Relaxed structures from a DFT study of a Ge dangling bond (backed by two Si and one Ge) near the interface of SiO2 on relaxed Si0.5Ge0.5(001)

They can include metastable forms and reference structures, such as a clean host or a free molecule. Learned potentials proposed many of the starting structures, and made any amorphous part.

A reaction's end (Ge47H6O72Si89), relaxed in HSE06:
214
Lattice="11.1006 0 0 0 11.1006 0 0.0499 0.6202 30.3851" pbc="T T T"
H 2.569 8.485 0.118
O 10.444 5.56 0.16
O 10.934 0.368 0.362
Ge 6.634 1.194 0.534
O 5.396 9.246 0.481
O 3.533 10.981 0.452
Ge 1.628 7.375 0.558
Si 4.695 4.819 0.714
Si 0.948 1.482 0.793
Si 6.613 6.317 0.768
Si 9.902 10.29 0.84
Si 9.525 4.468 0.93
Si 2.698 0.339 1.82
Si 5.867 8.326 1.753
Ge 5.61 2.956 1.927
Si 2.847 5.777 1.892
Ge 0.045 8.582 1.988
Si 8.212 0.188 2.067
Ge 10.983 3.052 2.118
Si 8.189 5.659 2.344
Ge 4.233 7.207 3.247
Ge 4.111 1.606 3.297
Si 1.459 4.405 3.317
Si 6.984 9.761 3.335
Si 1.518 9.917 3.31
Ge 9.698 7.187 3.399
Ge 9.593 1.592 3.469
Si 6.924 4.178 3.561
Ge 0.032 0.144 4.708
Ge 5.52 0.097 4.653
Si 2.781 3.013 4.718
Ge 0.029 5.729 4.732
Ge 5.506 5.695 4.747
Si 2.85 8.556 4.705
Si 8.356 8.544 4.807
Si 8.319 2.936 4.935
Ge 1.426 1.583 6.104
Si 4.109 4.351 6.149
Ge 1.459 7.143 6.101
Ge 6.978 7.091 6.128
Si 4.15 9.899 6.127
Si 9.728 9.905 6.149
Ge 6.926 1.471 6.162
Si 9.727 4.363 6.167
Si 2.783 0.157 7.499
Ge 0.033 2.986 7.525
Ge 5.543 2.967 7.511
Si 2.761 5.709 7.52
Si 8.341 5.7 7.529
Ge 0.038 8.539 7.522
Ge 5.57 8.539 7.502
Si 8.343 11.223 7.535
Ge 4.131 1.562 8.911
Ge 9.705 1.558 8.898
Si 1.425 4.346 8.915
Si 6.984 4.322 8.898
Ge 4.145 7.12 8.884
Ge 9.697 7.119 8.906
Si 1.445 9.901 8.913
Si 6.98 9.88 8.909
Si 2.789 2.992 10.287
Si 8.355 2.969 10.277
Ge 5.556 5.695 10.266
Ge 11.096 5.681 10.292
Si 2.8 8.523 10.288
Si 8.319 8.526 10.281
Ge 0.029 11.257 10.304
Ge 5.578 11.258 10.292
Si 9.681 9.881 11.64
Ge 1.449 1.599 11.702
Ge 7.004 1.585 11.691
Si 4.146 4.346 11.665
Si 9.692 4.313 11.685
Ge 1.434 7.081 11.665
Ge 6.958 7.111 11.673
Si 4.17 9.884 11.661
Si 8.311 5.674 13.028
Ge 11.067 8.487 12.987
Si 2.846 11.265 13.03
Ge 0.028 3.01 13.113
Ge 5.598 3.053 13.054
Si 2.771 5.649 13.077
Ge 5.534 8.512 13.083
Si 8.367 11.244 13.053
Si 1.391 9.886 14.265
Ge 4.257 1.583 14.421
Ge 9.705 7.009 14.405
Si 7.027 9.849 14.409
Ge 9.7 1.579 14.468
Si 6.938 4.449 14.504
Ge 4.068 7.093 14.466
Si 1.452 4.327 14.562
Si 2.614 8.524 15.723
Si 8.318 3.036 15.797
Si 8.384 8.468 15.76
Ge 0.082 11.221 15.759
Ge 5.715 11.246 15.806
Si 2.822 2.869 15.883
Ge 0.047 5.747 15.955
Ge 5.515 5.837 15.951
Si 10.187 9.418 16.944
Ge 3.745 10.26 16.851
Si 2.009 0.853 16.959
Si 0.821 7.761 17.087
Si 7.133 1.568 17.153
Si 4.218 4.257 17.23
Ge 9.82 4.156 17.314
Si 6.956 7.315 17.252
H 10.809 3.082 17.79
O 8.355 0.942 18.085
O 7.646 6.202 18.205
O 3.269 5.066 18.343
O 6.376 8.459 18.289
H 3.932 9.877 18.313
Si 5.482 2.629 18.398
O 9.792 9.863 18.484
O 1.819 0.749 18.618
O 1.033 7.651 18.735
O 4.313 1.547 18.791
Si 8.793 5.449 19.051
Si 8.904 11.007 19.197
Si 2.883 1.546 19.543
O 0.867 5.18 19.494
O 2.227 3.001 19.614
Si 2.351 4.58 19.587
O 9.823 6.583 19.603
O 6.142 3.095 19.802
Si 0.321 6.671 19.807
Si 6.544 9.091 19.77
O 7.582 10.32 19.833
O 9.831 0.662 20.309
O 8.086 4.751 20.338
O 5.098 9.612 20.308
Si 6.651 4.198 20.845
O 7.056 7.963 20.829
O 5.535 5.364 20.891
O 3.16 1.022 21.029
O 2.952 5.012 21.011
O 3.885 7.418 21.082
O 0.666 7.103 21.318
Si 4.169 5.898 21.546
Si 4.314 8.904 21.544
Si 10.413 11.404 21.785
O 3.019 9.729 22.011
O 9.946 9.884 22.02
O 0.915 11.427 22.027
Si 2.511 11.258 22.217
O 6.804 3.465 22.264
Si 6.833 7.953 22.434
O 5.421 8.713 22.732
O 9.747 1.271 22.881
Si 0.517 6.857 22.902
O 6.841 6.442 22.985
O 4.171 5.773 23.155
O 8.002 8.686 23.216
O 10.988 5.417 23.259
Si 9.538 9.082 23.345
O 10.589 7.903 23.54
O 1.931 7.009 23.647
O 3.06 0.633 23.66
Si 6.495 3.055 23.789
O 5.117 2.241 23.931
Si 9.236 1.959 24.245
O 7.63 2.025 24.279
O 9.804 3.44 24.276
Si 3.201 6.307 24.337
Si 10.087 4.979 24.528
Si 7.13 5.918 24.492
Si 4.004 1.394 24.735
O 6.493 4.434 24.658
O 8.723 5.825 24.662
O 9.57 9.96 24.661
O 3.944 7.42 25.231
O 2.814 5.054 25.26
O 3.078 2.458 25.508
O 6.527 7.011 25.529
O 9.736 1.217 25.589
O 4.665 11.503 25.847
O 10.879 5.176 25.914
Si 10.112 10.784 25.894
O 0.617 10.616 26.032
Si 3.166 3.862 26.277
Si 5.18 7.564 26.26
O 5.215 9.103 26.771
O 4.601 4.053 26.99
Si 4.473 10.508 27.127
O 9.431 10.216 27.247
O 2.878 10.301 27.324
Si 1.402 10.909 27.42
O 2.122 3.86 27.482
Si 10.608 5.078 27.495
O 4.964 6.59 27.527
O 1.32 1.389 27.673
O 9.107 5.583 27.845
O 10.784 3.545 28.032
Si 5.171 5.086 28.087
O 0.573 6.066 28.223
Si 1.143 2.867 28.265
O 6.723 4.683 28.261
Si 10.128 9.699 28.608
O 0.586 10.175 28.608
O 5.004 11.11 28.554
O 10.184 8.106 28.778
Si 7.972 5.4 28.978
H 4.266 7.766 29.127
Si 0.155 7.065 29.431
O 4.434 5.015 29.526
H 7.424 2.327 29.691
O 7.412 6.784 29.654
H 4.344 8.279 29.658
O 1.537 2.833 29.823
O 9.305 10.328 29.839
O 8.586 4.454 30.157
Si 5.05 11.285 30.191

A reaction's end (Ge47H6O72Si89), relaxed in HSE06:
214
Lattice="11.1006 0 0 0 11.1006 0 0.0499 0.6202 30.3851" pbc="T T T"
H 2.573 8.484 0.118
O 10.451 5.555 0.162
O 10.936 0.368 0.362
Ge 6.636 1.194 0.536
O 5.398 9.247 0.484
O 3.534 10.982 0.453
Ge 1.632 7.374 0.56
Si 4.698 4.819 0.716
Si 0.95 1.483 0.794
Si 6.615 6.317 0.769
Si 9.904 10.29 0.839
Si 9.528 4.466 0.932
Si 2.7 0.34 1.821
Si 5.87 8.326 1.754
Ge 5.612 2.956 1.929
Si 2.85 5.776 1.894
Ge 0.048 8.582 1.988
Si 8.214 0.188 2.068
Ge 10.985 3.051 2.121
Si 8.192 5.658 2.345
Ge 4.236 7.207 3.249
Ge 4.113 1.606 3.298
Si 1.461 4.405 3.318
Si 6.986 9.761 3.336
Si 1.52 9.918 3.311
Ge 9.701 7.187 3.399
Ge 9.595 1.591 3.471
Si 6.926 4.178 3.563
Ge 0.034 0.144 4.71
Ge 5.522 0.097 4.654
Si 2.783 3.012 4.72
Ge 0.03 5.729 4.734
Ge 5.508 5.695 4.748
Si 2.852 8.556 4.706
Si 8.359 8.544 4.808
Si 8.321 2.936 4.936
Ge 1.428 1.583 6.105
Ge 1.461 7.143 6.102
Ge 6.98 7.091 6.13
Si 4.152 9.899 6.128
Ge 6.928 1.471 6.163
Si 4.111 4.351 6.151
Si 9.729 4.363 6.168
Si 9.729 9.905 6.151
Si 2.785 0.157 7.5
Ge 0.034 2.986 7.526
Ge 5.544 2.967 7.512
Si 2.763 5.709 7.521
Si 8.342 5.7 7.53
Ge 0.04 8.538 7.523
Ge 5.572 8.539 7.503
Si 8.344 11.223 7.537
Ge 4.132 1.562 8.912
Ge 9.707 1.558 8.899
Si 1.427 4.346 8.916
Si 6.985 4.322 8.899
Ge 4.146 7.119 8.885
Ge 9.699 7.119 8.907
Si 1.447 9.901 8.914
Si 6.982 9.88 8.91
Si 2.79 2.992 10.289
Si 8.356 2.969 10.279
Ge 5.557 5.695 10.267
Ge 11.098 5.681 10.293
Si 2.801 8.523 10.289
Si 8.321 8.525 10.283
Ge 0.031 11.257 10.305
Ge 5.58 11.257 10.293
Si 9.683 9.881 11.641
Ge 1.45 1.598 11.703
Ge 7.005 1.585 11.692
Si 4.148 4.346 11.666
Si 9.694 4.313 11.686
Ge 1.436 7.081 11.666
Ge 6.96 7.111 11.674
Si 4.171 9.883 11.662
Si 8.313 5.674 13.029
Ge 11.069 8.487 12.989
Si 2.848 11.264 13.032
Ge 0.029 3.01 13.114
Ge 5.599 3.053 13.055
Si 2.772 5.649 13.078
Ge 5.536 8.512 13.084
Si 8.369 11.244 13.054
Si 1.392 9.886 14.266
Ge 4.259 1.582 14.422
Ge 9.707 7.009 14.407
Si 7.029 9.849 14.41
Ge 9.701 1.579 14.469
Si 6.939 4.448 14.505
Ge 4.069 7.092 14.467
Si 1.454 4.326 14.563
Si 2.614 8.524 15.724
Si 8.319 3.036 15.798
Si 8.386 8.468 15.761
Ge 0.083 11.221 15.76
Ge 5.717 11.245 15.808
Si 2.824 2.868 15.884
Ge 0.048 5.747 15.957
Ge 5.516 5.837 15.952
Si 10.188 9.418 16.945
Ge 3.746 10.258 16.852
Si 2.011 0.851 16.96
Si 0.822 7.761 17.088
Si 7.134 1.568 17.155
Si 4.22 4.256 17.23
Ge 9.821 4.157 17.316
Si 6.957 7.315 17.253
H 10.81 3.082 17.791
O 8.357 0.943 18.087
O 7.648 6.203 18.207
O 3.271 5.066 18.343
O 6.376 8.459 18.289
H 3.93 9.873 18.314
Si 5.483 2.629 18.399
O 9.793 9.863 18.486
O 1.821 0.748 18.62
O 1.034 7.651 18.736
O 4.315 1.546 18.792
Si 8.794 5.45 19.053
Si 8.905 11.008 19.199
Si 2.885 1.546 19.544
O 0.868 5.179 19.492
O 2.228 3.001 19.614
Si 2.353 4.579 19.586
O 9.825 6.583 19.606
O 6.142 3.096 19.804
Si 0.323 6.669 19.808
Si 6.543 9.092 19.77
O 7.582 10.32 19.834
O 9.83 0.661 20.312
O 8.087 4.751 20.34
O 5.097 9.613 20.307
Si 6.652 4.199 20.846
O 7.055 7.964 20.83
O 5.536 5.366 20.892
O 3.16 1.024 21.031
O 2.953 5.012 21.009
O 3.885 7.419 21.081
O 0.671 7.098 21.319
Si 4.169 5.9 21.545
Si 4.312 8.905 21.542
Si 10.414 11.402 21.788
O 3.016 9.73 22.008
O 9.956 9.879 22.019
O 0.915 11.434 22.031
Si 2.511 11.26 22.218
O 6.805 3.467 22.265
Si 6.832 7.957 22.434
O 5.419 8.716 22.731
O 9.739 1.262 22.886
Si 0.517 6.851 22.902
O 6.843 6.447 22.987
O 4.169 5.775 23.154
O 8 8.697 23.214
O 10.992 5.408 23.259
Si 9.539 9.079 23.342
O 10.578 7.889 23.535
O 3.062 0.63 23.662
O 1.928 7.009 23.654
Si 6.493 3.058 23.791
O 5.119 2.238 23.931
O 7.633 2.036 24.286
Si 9.237 1.955 24.25
O 9.823 3.429 24.284
Si 3.202 6.308 24.338
Si 10.092 4.973 24.528
Si 7.13 5.918 24.492
Si 4.006 1.392 24.736
O 6.482 4.438 24.657
O 8.722 5.811 24.658
O 9.582 9.953 24.66
O 3.948 7.421 25.23
O 2.819 5.054 25.262
O 3.08 2.457 25.508
O 6.532 7.013 25.532
O 9.729 1.208 25.594
O 4.667 11.502 25.849
O 10.881 5.182 25.914
Si 10.114 10.777 25.895
O 0.62 10.619 26.035
Si 3.169 3.861 26.278
Si 5.183 7.564 26.261
O 5.217 9.102 26.773
O 4.604 4.05 26.993
Si 4.475 10.508 27.129
O 9.434 10.204 27.246
O 2.88 10.301 27.327
Si 1.405 10.909 27.423
O 2.123 3.859 27.481
Si 10.611 5.08 27.496
O 4.965 6.588 27.526
O 1.322 1.389 27.679
O 9.11 5.585 27.847
O 10.785 3.546 28.03
Si 5.174 5.085 28.089
O 0.576 6.067 28.224
Si 1.144 2.868 28.267
O 6.726 4.684 28.261
Si 10.13 9.695 28.611
O 0.588 10.172 28.609
O 5.007 11.11 28.556
O 10.186 8.103 28.787
Si 7.975 5.401 28.979
H 4.283 7.762 29.13
Si 0.159 7.063 29.434
O 4.437 5.014 29.528
H 7.426 2.327 29.693
O 7.414 6.785 29.655
H 4.343 8.275 29.663
O 1.536 2.838 29.825
O 9.306 10.33 29.838
O 8.588 4.454 30.158
Si 5.052 11.285 30.193
